ScNi4Si (P63/mmc), (20-21) surface, no spin by r2SCAN -> specific surface energy 2.0 J m-2
Ga<sub>3</sub>VO<sub>7</sub> (No. 160) by r2SCAN -> mass density 4.73 g/cm3, decomposition energy ΔE<sub>d</sub> (compound minus competing phases) 22 meV per atom, cohesive energy (E<sub>coh</sub>) 5.21 eV atom⁻¹
Co2MoN3 (Imm2) by r2SCAN -> volume 11 Å³/atom
CsTlZrF<sub>8</sub> (No. 15), (100)-oriented surface by r2SCAN -> ionization potential (IP) 8.8 eV
Te<sub>3</sub>SO<sub>12</sub> (No. 4) by r2SCAN+D4 -> G 58 GPa, Young modulus 131 GPa
AuGa<sub>6</sub>Br<sub>6</sub>Cl<sub>5</sub> (No. 1) by r2SCAN+rVV10 -> mass density 4.02 g/cm3, decomposition energy ΔE<sub>d</sub> (compound minus competing phases) 47 meV per atom, cohesive energy (E<sub>coh</sub>) 2.98 eV atom⁻¹
ordered In<sub>0.5</sub>Ga<sub>0.5</sub>P (No. 122) by r2SCAN -> volume 23 Å³/atom
orthorhombic Al<sub>2</sub>W<sub>3</sub>O<sub>12</sub> by r2SCAN -> volume 15 Å³/atom
Cs<sub>2</sub>CuBi (No. 63) by PBEsol -> mass density 5.54 g/cm3, decomposition energy ΔE<sub>d</sub> (compound minus competing phases) 98 meV per atom
Sc<sub>2</sub>Te<sub>3</sub> (No. 11) by r2SCAN+rVV10 -> mass density 5.23 g/cm3, decomposition energy ΔE<sub>d</sub> (compound minus competing phases) 46 meV per atom, cohesive energy (E<sub>coh</sub>) 4.58 eV atom⁻¹, D(E<sub>F</sub>) 0.04 per eV per atom [measured: Sc2Te3 (hexagonal): density = 5.29 g/cm³ (298 K); Sc2Te3 (phase not stated): cohesive energy = 4.38 eV per atom (heats of formation)]
Ti<sub>8</sub>Ge<sub>15</sub>RuO<sub>48</sub> (No. 1) by HSE06 -> volume 13 Å³/atom
MgGeO<sub>3</sub> ilmenite by r2SCAN -> electron density-of-states effective mass 0.36 m_0, DOS effective mass m<sub>d</sub>* for holes 10.88 m_0, minimum energy separation to the next conduction band for states near the CBM 2.90 eV, smallest principal value of the conduction-band effective mass tensor 0.35 m_0, electron effective mass in the heaviest direction 0.40 m_0, magnitude of the exchange splitting of the conduction band edge 0.00 eV